First-principles data

Q: What does r2SCAN+rVV10 give for a W atom (bonded to 6 F) of intact adsorbed WF6 on fluorinated monoclinic HfO2(-111), with 18.3 F per nm² (coverage 0.76 per nm²) (remark: the surface is metastable, as it has a lower form; a bond of the surface opens)?
A: The shortest W–F bond length is 1.82 Å, the W-F bond length (max) is 1.91 Å and the height z (z = 0 at the top heavy atom of the adsorbate-free surface) is 1.9 Å.